cleavage of the Si–H bond in SiH(SiH$_3$)$_2$-H (Si cluster model) by aqueous HF$_2$⁻, 4 extra explicit H2O, [etchant] = 1 M, associative pathway; ωB97M-V/SMD//B3LYP-D4 (remark: this method missed its lab check); free energy of the pre-reaction complex with respect to the isolated reactants at 25 °C 29.4 kJ mol⁻¹; G(TS1) − G(separated reactants) for Si–F formation at 25 °C 73.3 kJ mol⁻¹; ΔG$_{IM}$ relative to the sum of the isolated reactants (adduct intermediate, T = 25 °C) 65.1 kJ mol⁻¹; Gibbs free energy ΔG at 25 °C of the second transition state, in which the Si–H bond breaks and hydrogen is transferred, referenced to infinitely separated reactants 79.1 kJ mol⁻¹; ΔG of the product complex vs. separated reactants (25 °C) -39.6 kJ mol⁻¹